DFT results

cubic Mg-Ti-Au-Cu compound MgTiAuCu [F-43m]; PBEsol; density of states within about 0.2 eV of the Fermi level 0.564 states/eV per atom; mean Fermi velocity 3.653 10⁵ m/s; shear modulus (Hill average) 47.82 GPa; Young's modulus (Hill average) 127.1 GPa; elastic constant C11 150.4 GPa; elastic constant C12 109.9 GPa
cubic SnSr6SiO2 [Fm-3m]; PBEsol; energy of formation -1.48 eV per atom
tetragonal LaBaS2F [P4/nmm], +1% (100) biaxial strain, out-of-plane dimension fixed; HSE06; lowest optical phonon at the zone centre (negative if imaginary) 16.64 cm⁻¹
D019 GaFe3; HSE06 (remark: doubtful; without LO-TO splitting); top optical phonon 299 cm⁻¹
tetragonal CdLi2SiSe4 [I-4], ε_[100] = -0.8%, uniaxial; HSE06; calculated band gap 3.45 eV
orthorhombic Nb-V-Pt compound NbVPt8 [Cmmm]; SCAN+rVV10; calculated band gap 0.00 eV
trigonal Hf3GeSn2 [P3m1]; HSE06; volume 25.0 Å³ per atom
tetragonal Au-Pd-In compound AuPd2In [I4/mmm]; HSE06; calculated band gap 0.00 eV
tetragonal lanthanum silver aluminum silicide LaAgAlSi2 [I4mm]; PBEsol; resistivity at 300 K 25.5 μΩ cm
CdCuZn2 [P4/mmm], on the lattice of AgCuZn2; r2SCAN (remark: doubtful); mean Fermi velocity 14.93 10⁵ m/s
cubic Ti-Sn compound Ti3Sn [Pm-3m], uniaxial strain ∥ [111]: +1%, transverse dimensions constant; vdW-DF-cx (remark: without LO-TO splitting); top optical phonon 246 cm⁻¹
tetragonal YGe2NbO8 [I-4m2]; v2-sregTM; calculated band gap 3.04 eV
Ti3Pb [P63/mmc]; LDA; volume 17.3 Å³ per atom
monoclinic Hf3S4Se2 [Cm]; HSE06+D3(BJ); volume 22.1 Å³ per atom
tetragonal Zr-Ti-Cu compound Zr2TiCu [P4/mmm], ε_biax = +3% in the (100) plane; HSE06; density of states within about 0.2 eV of the Fermi level 0.574 states/eV per atom; mean Fermi velocity 3.348 10⁵ m/s; energy relative to the unstrained cell 18.54 meV/atom; mean in-plane stress, positive in tension 5.402 GPa
cubic Ti-Ir-Co-Al compound TiIrCoAl [F-43m], under 12 GPa; r2SCAN; lattice constant a 5.890 Å; density 10.60 g/cm³; mean distance to the nearest neighbour 2.550 Å; shortest distance from Ti to its first shell of neighbours 2.550 Å; longest distance from Ti to its first shell of neighbours 2.550 Å; change in volume -5.025 %
monoclinic ZrSnHfSe5Te [Cm]; r2SCAN+D3(BJ); density of states within about 0.4 eV of the Fermi level 0.143 states/eV per atom; highest zone-centre vibration of the computed cell 240.2 cm⁻¹; energy of mixing from Hf2ZrSe5Te and Sn2ZrSe5Te in the Cm structure 19.20 meV/atom
orthorhombic magnesium molybdenum phosphide Mg3MoP4 [Pmn21], ε_[100] = +1%, uniaxial; HSE06; lattice constant a 8.217 Å; lattice constant b 7.044 Å; lattice constant c 6.533 Å; density 2.571 g/cm³; mean distance to the nearest neighbour 2.373 Å; shortest distance from Mg to its first shell of neighbours 2.537 Å
InAl3N4 [Amm2], +3% biaxial strain in the (001) plane, other dimensions held; PBEsol; calculated smallest direct gap 1.676 eV
cubic Pt-Al-Ga compound Pt4Al3Ga [Im-3m]; LDA (remark: doubtful: it includes the strain energy of another functional's geometry); energy of formation -0.82 eV per atom
tetragonal lithium radium lead selenide Li2RaPbSe4 [I-42m]; PET-MAD-S 1.6 (machine-learned potential); bulk modulus 28 GPa
T′-La2CuO4 [I4/mmm], +1% biaxial strain in the (001) plane; PBEsol (remark: doubtful); resistivity from phonons at 300 K (along c) 24420 μΩ cm
Rb2Ca2SbBi [P4mm]; r2SCAN; density 3.829 g/cm³; mean distance to the nearest neighbour 3.377 Å; lattice constant a 5.424 Å; lattice constant c 8.577 Å; mean distance from the Rb site to its first shell of neighbours 3.764 Å
monoclinic Au4Ca2Ba2As3P [Cm], under 1 GPa; r2SCAN; volume 24.0 Å³ per atom